DFT results

Formula	Space group	Functional	Remark	Theoretical binding energy of the exciton that the optical gap counts [eV]
MgAl2Te4	I-4	the Wannier-Mott model (on r²SCAN's masses and permittivity)	by the Wannier-Mott model	0.10
KCsTe$_{3}$	Cmc2$_{1}$, #36	the Wannier-Mott model (on r²SCAN's masses and permittivity)	by the Wannier-Mott model	0.14